Relaxed structures from a DFT study of RuO4 adsorbed on bare Si0.5Ge0.5(100), with buckled dimers (p(2×2))

They can include metastable forms and reference structures, such as a clean host or a free molecule. Learned potentials proposed many of the starting structures, and made any amorphous part.

A slab (Ge28H16O4RuSi28), relaxed in r2SCAN+rVV10 with the first 32 atoms held:
77
Lattice="11.0667 0 0 0 11.0667 0 0 0 27" pbc="T T F"
H 3.598 0.842 5.015
H 9.121 0.841 5.006
H 4.704 1.916 5.021
H 10.257 1.954 5.036
H 0.807 3.582 5.037
H 6.372 3.599 5.017
H 1.93 4.685 5.029
H 7.483 4.721 5.046
H 9.133 6.326 5.044
H 3.584 6.371 5
H 4.724 7.489 5.036
H 10.237 7.505 5.044
H 0.831 9.102 5.049
H 6.342 9.119 5.042
H 1.928 10.234 5.017
H 7.467 10.225 5.018
Ge 2.767 0 5.959
Ge 8.3 0 5.959
Si 0 2.767 5.959
Ge 5.533 2.767 5.959
Ge 2.767 5.533 5.959
Si 8.3 5.533 5.959
Si 0 8.3 5.959
Si 5.533 8.3 5.959
Si 1.383 1.383 7.343
Ge 6.917 1.383 7.343
Si 4.15 4.15 7.343
Ge 9.683 4.15 7.343
Si 1.383 6.917 7.343
Si 6.917 6.917 7.343
Ge 4.15 9.683 7.343
Ge 9.683 9.683 7.343
Si 5.518 0 8.723
Si 2.713 2.802 8.68
Si 0.046 5.502 8.702
Ge 5.569 5.511 8.73
Ge 2.767 8.272 8.729
Si 8.245 8.307 8.673
Ge 0.001 0.058 8.764
Ge 8.344 2.745 8.795
Ge 4.079 1.388 10.037
Ge 9.625 6.877 9.957
Si 1.432 9.719 10.03
Si 1.34 4.094 10.141
Si 6.979 4.165 10.116
Ge 6.89 9.679 10.136
Si 9.737 1.429 10.243
Ge 4.18 6.903 10.188
Ge 11.049 8.324 11.238
Si 2.711 0.001 11.449
Ge 5.54 2.78 11.431
Ge 2.772 5.442 11.547
Si 8.342 5.533 11.456
Ge 8.293 0.033 11.576
Si 5.539 8.303 11.596
Si 0.038 2.764 11.667
Ge 1.273 6.914 12.737
Si 9.78 9.661 12.732
Si 6.899 6.841 12.879
Si 4.166 9.762 12.867
Si 1.452 1.315 12.98
Ge 6.962 1.507 13.047
Ge 9.64 4.204 13.028
Ge 4.067 3.996 13.063
Si 4.829 0.755 13.705
Si 6.196 4.772 13.703
Ge 2.155 8.88 13.837
Ge 8.897 7.763 13.859
Si 0.38 10.576 14.132
Si 10.651 6.078 14.211
Ge 3.106 2.243 14.586
Ge 7.893 3.252 14.599
O 1.727 8.281 15.543
O 9.305 8.406 15.555
O 0.153 10.382 15.728
O 10.887 6.304 15.798
Ru 11.052 8.351 15.962

A slab (Ge28H16O4RuSi28), relaxed in r2SCAN+rVV10 with the first 32 atoms held:
77
Lattice="11.0667 0 0 0 11.0667 0 0 0 27" pbc="T T F"
H 3.598 0.842 5.015
H 9.121 0.841 5.006
H 4.704 1.916 5.021
H 10.257 1.954 5.036
H 0.807 3.582 5.037
H 6.372 3.599 5.017
H 1.93 4.685 5.029
H 7.483 4.721 5.046
H 9.133 6.326 5.044
H 3.584 6.371 5
H 4.724 7.489 5.036
H 10.237 7.505 5.044
H 0.831 9.102 5.049
H 6.342 9.119 5.042
H 1.928 10.234 5.017
H 7.467 10.225 5.018
Ge 2.767 0 5.959
Ge 8.3 0 5.959
Si 0 2.767 5.959
Ge 5.533 2.767 5.959
Ge 2.767 5.533 5.959
Si 8.3 5.533 5.959
Si 0 8.3 5.959
Si 5.533 8.3 5.959
Si 1.383 1.383 7.343
Ge 6.917 1.383 7.343
Si 4.15 4.15 7.343
Ge 9.683 4.15 7.343
Si 1.383 6.917 7.343
Si 6.917 6.917 7.343
Ge 4.15 9.683 7.343
Ge 9.683 9.683 7.343
Si 2.717 2.835 8.669
Si 0.042 5.54 8.704
Ge 5.551 5.494 8.721
Ge 2.763 8.253 8.734
Si 8.272 8.316 8.692
Si 5.554 11.059 8.716
Ge 11.052 0.038 8.762
Ge 8.32 2.728 8.796
Ge 4.127 1.43 9.966
Ge 9.671 6.919 10.021
Si 1.383 9.661 10.027
Si 6.922 4.127 10.11
Si 1.354 4.165 10.124
Si 9.691 1.383 10.238
Ge 4.183 6.879 10.195
Ge 6.937 9.693 10.163
Si 2.749 11.063 11.237
Si 8.279 5.54 11.374
Ge 5.539 2.732 11.49
Si 0.001 2.813 11.519
Ge 11.055 8.355 11.461
Ge 2.738 5.501 11.644
Si 5.599 8.244 11.551
Ge 8.339 11.063 11.714
Si 4.191 9.788 12.584
Si 1.37 1.278 12.65
Ge 9.596 4.193 12.892
Si 7.058 6.906 12.877
Si 9.695 9.552 13.035
Ge 6.923 1.487 13.115
Ge 4.142 4.095 13.108
Ge 1.395 7.013 13.088
Si 6.303 4.852 13.707
Si 10.295 6.317 13.728
Si 4.993 0.353 14.036
Ge 3.203 1.987 14.017
Ge 2.396 9.11 13.977
Si 0.507 10.621 14.007
Ge 8.636 7.89 14.522
Ge 7.936 3.276 14.59
O 4.611 10.88 15.528
O 0.75 10.93 15.6
O 2.704 1.557 15.707
Ru 2.689 10.723 16.016
O 2.648 9.925 17.449

A slab (Ge28H16O4RuSi28), relaxed in r2SCAN+rVV10 with the first 32 atoms held:
77
Lattice="11.0667 0 0 0 11.0667 0 0 0 27" pbc="T T F"
H 3.598 0.842 5.015
H 9.121 0.841 5.006
H 4.704 1.916 5.021
H 10.257 1.954 5.036
H 0.807 3.582 5.037
H 6.372 3.599 5.017
H 1.93 4.685 5.029
H 7.483 4.721 5.046
H 9.133 6.326 5.044
H 3.584 6.371 5
H 4.724 7.489 5.036
H 10.237 7.505 5.044
H 0.831 9.102 5.049
H 6.342 9.119 5.042
H 1.928 10.234 5.017
H 7.467 10.225 5.018
Ge 2.767 0 5.959
Ge 8.3 0 5.959
Si 0 2.767 5.959
Ge 5.533 2.767 5.959
Ge 2.767 5.533 5.959
Si 8.3 5.533 5.959
Si 0 8.3 5.959
Si 5.533 8.3 5.959
Si 1.383 1.383 7.343
Ge 6.917 1.383 7.343
Si 4.15 4.15 7.343
Ge 9.683 4.15 7.343
Si 1.383 6.917 7.343
Si 6.917 6.917 7.343
Ge 4.15 9.683 7.343
Ge 9.683 9.683 7.343
Si 2.722 2.839 8.644
Si 8.262 8.272 8.629
Si 5.552 0.015 8.709
Si 0.058 5.527 8.708
Ge 5.544 5.506 8.733
Ge 11.062 0.043 8.799
Ge 8.354 2.72 8.817
Ge 2.719 8.277 8.772
Ge 4.048 1.375 9.947
Ge 9.614 6.874 9.977
Si 6.926 4.111 10.102
Si 1.478 4.245 10.116
Ge 6.909 9.606 10.053
Si 1.319 9.652 10.149
Ge 4.201 6.944 10.195
Si 9.884 1.552 10.285
Ge 5.363 2.834 11.374
Si 8.231 5.522 11.39
Si 2.76 11.031 11.362
Ge 10.647 8.495 11.494
O 9.179 0.773 11.561
Si 0.25 2.894 11.56
Si 5.541 8.368 11.553
Ge 2.778 5.621 11.65
Ge 8.566 10.109 11.829
O 6.099 1.529 12.457
Ge 9.873 4.414 12.775
Si 6.944 6.936 12.802
Si 4.246 9.909 12.779
Si 1.628 1.39 12.866
Ge 4.062 4.023 13.092
Ge 1.612 7.323 13.144
Ru 7.93 0.759 13.54
Si 10.481 6.67 13.476
Si 5.176 0.819 13.718
Si 5.965 5.195 13.99
Si 1.099 10.454 13.984
Ge 8.376 3.105 14.268
Si 9.102 10.15 14.43
Ge 2.863 8.933 14.541
Ge 3.261 2.188 14.611
Ge 8.539 7.618 14.562
O 10.738 10.047 14.669
O 6.369 0.58 14.794
Ge 7.69 5.16 15.585

A slab (Ge28H16O4RuSi28), relaxed in r2SCAN+rVV10 with the first 32 atoms held:
77
Lattice="11.0667 0 0 0 11.0667 0 0 0 27" pbc="T T F"
H 3.598 0.842 5.015
H 9.121 0.841 5.006
H 4.704 1.916 5.021
H 10.257 1.954 5.036
H 0.807 3.582 5.037
H 6.372 3.599 5.017
H 1.93 4.685 5.029
H 7.483 4.721 5.046
H 9.133 6.326 5.044
H 3.584 6.371 5
H 4.724 7.489 5.036
H 10.237 7.505 5.044
H 0.831 9.102 5.049
H 6.342 9.119 5.042
H 1.928 10.234 5.017
H 7.467 10.225 5.018
Ge 2.767 0 5.959
Ge 8.3 0 5.959
Si 0 2.767 5.959
Ge 5.533 2.767 5.959
Ge 2.767 5.533 5.959
Si 8.3 5.533 5.959
Si 0 8.3 5.959
Si 5.533 8.3 5.959
Si 1.383 1.383 7.343
Ge 6.917 1.383 7.343
Si 4.15 4.15 7.343
Ge 9.683 4.15 7.343
Si 1.383 6.917 7.343
Si 6.917 6.917 7.343
Ge 4.15 9.683 7.343
Ge 9.683 9.683 7.343
Si 5.518 -0.001 8.723
Si 2.714 2.801 8.68
Si 0.046 5.501 8.7
Ge 5.569 5.511 8.73
Ge 2.768 8.272 8.73
Si 8.245 8.307 8.675
Ge 0.001 0.058 8.761
Ge 8.343 2.746 8.795
Ge 4.079 1.387 10.039
Ge 9.627 6.875 9.956
Si 1.432 9.722 10.027
Si 1.341 4.096 10.138
Si 6.979 4.167 10.117
Ge 6.887 9.678 10.139
Si 9.737 1.427 10.24
Ge 4.184 6.904 10.191
Ge 11.051 8.324 11.232
Ge 5.542 2.781 11.431
Ge 2.775 5.441 11.546
Si 8.341 5.537 11.456
Si 2.715 11.063 11.45
Ge 8.293 0.034 11.575
Si 5.541 8.303 11.606
Si 0.039 2.763 11.66
Ge 1.286 6.929 12.727
Si 9.771 9.648 12.722
Si 6.913 6.848 12.888
Si 4.155 9.754 12.877
Si 1.46 1.323 12.973
Ge 6.962 1.506 13.048
Ge 9.633 4.193 13.019
Ge 4.069 3.997 13.064
Si 4.83 0.748 13.705
Si 6.197 4.778 13.704
Ge 8.888 7.783 13.914
Ge 2.168 8.859 13.898
Si 0.39 10.566 14.08
Si 10.645 6.084 14.156
Ge 3.11 2.243 14.585
Ge 7.891 3.251 14.599
O 1.805 8.33 15.614
O 9.235 8.361 15.622
O 10.94 6.353 15.735
O 0.105 10.335 15.67
Ru 11.054 8.352 15.956

A slab (Ge28H16Si28), relaxed in r2SCAN+rVV10 with the first 32 atoms held:
72
Lattice="11.0667 0 0 0 11.0667 0 0 0 27" pbc="T T F"
H 3.598 0.842 5.015
H 9.121 0.841 5.006
H 4.704 1.916 5.021
H 10.257 1.954 5.036
H 0.807 3.582 5.037
H 6.372 3.599 5.017
H 1.93 4.685 5.029
H 7.483 4.721 5.046
H 9.133 6.326 5.044
H 3.584 6.371 5
H 4.724 7.489 5.036
H 10.237 7.505 5.044
H 0.831 9.102 5.049
H 6.342 9.119 5.042
H 1.928 10.234 5.017
H 7.467 10.225 5.018
Ge 2.767 0 5.959
Ge 8.3 0 5.959
Si 0 2.767 5.959
Ge 5.533 2.767 5.959
Ge 2.767 5.533 5.959
Si 8.3 5.533 5.959
Si 0 8.3 5.959
Si 5.533 8.3 5.959
Si 1.383 1.383 7.343
Ge 6.917 1.383 7.343
Si 4.15 4.15 7.343
Ge 9.683 4.15 7.343
Si 1.383 6.917 7.343
Si 6.917 6.917 7.343
Ge 4.15 9.683 7.343
Ge 9.683 9.683 7.343
Si 2.716 2.815 8.672
Si 0.059 5.5 8.698
Ge 5.531 5.527 8.725
Ge 2.743 8.282 8.745
Si 8.268 8.299 8.689
Si 5.551 11.056 8.717
Ge 11.052 0.06 8.76
Ge 8.342 2.731 8.789
Ge 4.113 1.4 9.98
Ge 9.673 6.879 9.977
Si 6.943 4.155 10.057
Si 1.391 9.727 10.05
Si 1.353 4.112 10.151
Ge 4.145 6.909 10.221
Ge 6.923 9.676 10.165
Si 9.724 1.411 10.257
Si 2.728 0.048 11.356
Ge 5.54 2.779 11.406
Si 8.326 5.495 11.357
Ge 11.056 8.326 11.373
Si 0.04 2.763 11.637
Ge 2.725 5.479 11.629
Si 5.54 8.305 11.599
Ge 8.338 11.062 11.659
Si 6.963 6.834 12.822
Si 4.107 9.777 12.807
Si 1.476 1.304 12.891
Ge 9.617 4.222 12.924
Ge 6.942 1.499 13.035
Ge 4.097 4.009 13.047
Ge 1.197 6.857 12.99
Si 9.856 9.71 12.957
Si 4.788 0.759 13.668
Si 6.244 4.775 13.667
Ge 9.059 7.585 13.721
Ge 2.011 9.041 13.7
Si 0.449 10.729 14.288
Si 10.585 5.891 14.43
Ge 3.082 2.254 14.52
Ge 7.927 3.249 14.534

A slab (Ge28H16Si28), relaxed in r2SCAN+rVV10 with the first 32 atoms held:
72
Lattice="11.0667 0 0 0 11.0667 0 0 0 27" pbc="T T F"
H 3.598 0.842 5.015
H 9.121 0.841 5.006
H 4.704 1.916 5.021
H 10.257 1.954 5.036
H 0.807 3.582 5.037
H 6.372 3.599 5.017
H 1.93 4.685 5.029
H 7.483 4.721 5.046
H 9.133 6.326 5.044
H 3.584 6.371 5
H 4.724 7.489 5.036
H 10.237 7.505 5.044
H 0.831 9.102 5.049
H 6.342 9.119 5.042
H 1.928 10.234 5.017
H 7.467 10.225 5.018
Ge 2.767 0 5.959
Ge 8.3 0 5.959
Si 0 2.767 5.959
Ge 5.533 2.767 5.959
Ge 2.767 5.533 5.959
Si 8.3 5.533 5.959
Si 0 8.3 5.959
Si 5.533 8.3 5.959
Si 1.383 1.383 7.343
Ge 6.917 1.383 7.343
Si 4.15 4.15 7.343
Ge 9.683 4.15 7.343
Si 1.383 6.917 7.343
Si 6.917 6.917 7.343
Ge 4.15 9.683 7.343
Ge 9.683 9.683 7.343
Si 2.694 2.861 8.668
Si 0.043 5.514 8.674
Ge 5.568 5.472 8.746
Ge 2.76 8.262 8.728
Si 8.221 8.322 8.651
Ge 0.043 0.03 8.751
Si 5.562 0.022 8.753
Ge 8.363 2.664 8.835
Ge 9.578 6.84 9.881
Ge 4.045 1.427 9.993
Si 6.92 4.037 10.137
Si 1.354 4.207 10.141
Si 1.367 9.622 10.07
Ge 4.215 6.951 10.169
Ge 6.993 9.727 10.195
Si 9.808 1.329 10.293
Si 8.21 5.537 11.34
Ge 10.645 8.509 11.281
Si 2.673 0.019 11.357
Ge 5.41 2.793 11.564
Si 0.039 2.854 11.586
Ge 2.683 5.694 11.574
Si 5.498 8.446 11.554
Ge 8.998 10.462 11.592
Si 6.923 6.989 12.713
Si 4.111 9.907 12.832
Si 1.438 1.388 12.858
Ge 9.686 4.409 12.861
Ge 3.995 4.207 13.047
Ge 1.546 7.426 13.03
Si 4.712 1.083 13.16
Si 10.47 6.643 13.31
Si 0.49 10.488 13.752
Si 5.973 5.255 13.967
Ge 8.688 8.001 14.134
Si 9.202 10.436 14.072
Ge 3.107 2.321 14.502
Ge 2.454 9.157 14.554
Ge 8.022 3.866 14.716
Ge 7.57 6.192 15.462
